According to r²SCAN+rVV10, BaPdSe2 (Cmcm) (remark: without LO-TO splitting) has a highest-frequency Γ mode without LO–TO splitting of 262 1/cm.